C₆H₈BaN₆O₈ (P1̄) by r2SCAN+rVV10 -> bulk modulus 31 GPa
YMg2Zn (F-43m) by r²SCAN -> bulk modulus 52 GPa
Cl2 F1 O1 P1 (P2₁/c) by r2SCAN+rVV10 -> bulk modulus 10 GPa
Bi8S9 (R-3m) by r2SCAN+rVV10 -> bulk modulus 35 GPa
La1 Ni10 Zr1 (Pmmm) by r²SCAN -> bulk modulus 168 GPa
CdC₂O₂N₂H₆I₂ (P1̄) by r2SCAN+rVV10 -> bulk modulus 16 GPa
Co1 Nb1 Ni4 (F4̄3m) by r²SCAN -> bulk modulus 223 GPa
IrSn4 (I41/acd) by r²SCAN -> bulk modulus 83 GPa
Au5 Ca4 La1 (P4/mmm) by r²SCAN -> bulk modulus 57 GPa
Fe3 Mn2 O24 P6 Sb1 (R3) by r2SCAN+U -> bulk modulus 138 GPa
Ca1 Cl2 O4 (Ccce) by r2SCAN+rVV10 -> bulk modulus 38 GPa
CuSe2 (Pa-3) by r²SCAN -> bulk modulus 72 GPa
S1 Se1 (P1) by r2SCAN+rVV10 -> bulk modulus 18 GPa
F2 O5 Sb4 (P2₁/c) by r2SCAN+rVV10 -> bulk modulus 24 GPa
O7 Pt2 Sc2 (Fd3̄m) by r²SCAN -> bulk modulus 226 GPa
Cu1 Pd1 Pt6 (P4/mmm) by r²SCAN -> bulk modulus 249 GPa
Sr3Zn4Al4 (I-43m) by r²SCAN -> bulk modulus 50 GPa
La2MgAl3 (P63/mmc) by r²SCAN -> bulk modulus 62 GPa
zircon-type TmVO₄ by r²SCAN -> bulk modulus 153 GPa
Cu7 Sc6 Zn16 (Fm3̄m) by r²SCAN -> bulk modulus 108 GPa
Cu2SnSe2S (Cmc21) by r²SCAN -> bulk modulus 66 GPa
Cu1 Mg3 Pd1 Rh1 Y3 (P6̄) by r²SCAN -> bulk modulus 74 GPa
PtC₆N₄H₁₂Cl₂ (P1̄) by r2SCAN+rVV10 -> bulk modulus 13 GPa
Ga4 In1 S7 (Pmn2₁) by r2SCAN+rVV10 -> bulk modulus 28 GPa